DFT results

Formula  Space group  measured  Method  Remark  Result
LaHoO2Te  I4mm  -  r²SCAN  -  formation energy per atom -3.28 eV/atom
rhombohedral ZrHfB$_2$O  R3m  -  phonons alone in PBEsol, at 300 K  -  electron mean free path λ (300 K) 14.6 nm
rhombohedral BiI$_3$  R$\bar{3}$  -  a calculation of effective masses (r2SCAN on HSE06+D3's structure, without spin-orbit coupling)  -  lowest hole effective mass in any crystal direction 1.41 m_0; effective hole mass m$_h$* along the direction of largest mass 1.51 m_0; splitting between the top two valence bands at the VBM 0.28 eV; minimum interband spacing to the next-higher band over near-edge electron states 0.08 eV; smallest energy separation to the next band among states near the valence band maximum 0.01 eV; average effective mass of the heavier carrier (r2SCAN) 1.48 m_0
monoclinic HgReO$_4$ (mercury rhenium oxide)  P2$_1$/c  HgReO4 (phase not stated): density = 7.23 g/cm³  r2SCAN+rVV10  -  mass density 7.62 g/cm3; signed distance to the hull of all other phases (positive above) -30 meV atom⁻¹; cohesive energy per atom 4.78 eV/atom
cubic intermetallic ZrAu$_2$Zn  Fm$\bar{3}$m  -  r²SCAN  -  mass density 12.86 g/cm3; signed distance to the hull of all other phases (positive above) -2 meV atom⁻¹; cohesive energy per atom 4.01 eV/atom; density of states at the Fermi energy 0.38 per eV per atom
cubic Hg$_4$SbTe$_3$  P$\bar{4}$3m  -  PBEsol  -  average linear CTE at room temperature from full quasi-harmonic PBEsol calculations 6.8 ×10⁻⁶ K⁻¹; PBEsol percentage of the other modes' thermal expansion cancelled at room temperature by phonons that stiffen on expansion 50 %
orthorhombic intermetallic Ba$_2$CaGa  Cmmm  -  r²SCAN  -  net spin moment 0.22 μ_B/atom
tetragonal CoCaAsF  P4/nmm  -  r²SCAN  the magnetic order is undecided  site magnetic moment (max.) 0.54 Bohr magnetons; saturation magnetization 0.09 T; absolute value of the spin polarization at E$_F$ 35 %; energy gain of the FM state over the most stable alternative spin configuration 0.0 meV per magnetic atom